Computed values

Compound; Symmetry; System; Theory; Remark; Result
TiRu3Be8; No. 156; -; r2SCAN; -; N(E_F) 0.39 per eV per atom
Sn6Te3Se2S; No. 12; -; r2SCAN+rVV10; -; "ε″ (interband, 3 eV) 18; ε″ (interband, 5 eV) 3.5"
Sc2Rh2Al; No. 71; -; r2SCAN; -; "C44 15.8 GPa; C55 31.0 GPa; C66 51.5 GPa"
C10H15LiO2S; No. 2; -; r2SCAN+rVV10; -; atomic volume 9 A^3/atom
Ca2YCu; No. 99; -; r2SCAN; -; "mean Bader atomic volume of calcium 23.0 Å³; mean Bader atomic volume of yttrium 39.7 Å³; mean Bader atomic volume of copper 36.2 Å³"
CrTe2F; No. 166; -; r2SCAN+rVV10; elastically unstable; mass density 5.21 g/cm³
Ra2CdRuO6; No. 225; 99Ru nuclear gamma resonance (NGR) spectrum; r2SCAN; -; "Ru Mössbauer shift δ (w.r.t. Ru metal) 0.25 mm/s; Ru quadrupole interaction eQV_zz -0.54 mm/s; principal component of the electric field gradient at the ruthenium site -6.91 ×10²¹ V/m²; (V_xx − V_yy)/V_zz at the Ru site 0.00"
Sr2RuGaN; No. 123; -; r2SCAN; -; "Sr-4d N(E_F) per eV per Sr atom 0.25; Ru-4d N(E_F) per eV per Ru atom 0.53; Ga-4s N(E_F) per eV per Ga atom 0.026; Ga-4p N(E_F) per eV per Ga atom 0.67; N-2p N(E_F) per eV per N atom 0.13"
Ba(OH)Br·4H2O; No. 2; -; HSE06; -; "calculated smallest direct gap 5.67 eV; calculated SOC-corrected band gap 5.59 eV"
BaAu6Ge3; No. 146; -; r2SCAN; -; "ħω_p 3.48 eV; rms electron group velocity at E_F 4.72 ×10⁵ m/s; λ × ρ_0 20.6 ×10⁻¹⁶ Ω m²; smallest intraband plasma frequency 3.42 eV; largest principal plasma frequency 3.60 eV; product of resistivity and electron mean free path along the most favourable axis 19.1 ×10⁻¹⁶ Ω m²"
GdB2C2; No. 127; -; r2SCAN; -; "mean Bader atomic volume of gadolinium 15.5 Å³; mean Bader atomic volume of boron 3.6 Å³; mean Bader atomic volume of carbon 14.8 Å³"
V2CrPt9; No. 123; -; r2SCAN + SOC; -; "V orbital magnetic moment (spin quantization axis along c) 0.040 Bohr magnetons; Cr orbital magnetic moment (spin quantization axis along c) 0.073 Bohr magnetons; local orbital moment on V for spin quantisation along the a axis 0.036 Bohr magnetons; local orbital moment on Cr for spin quantisation along the a axis 0.074 Bohr magnetons"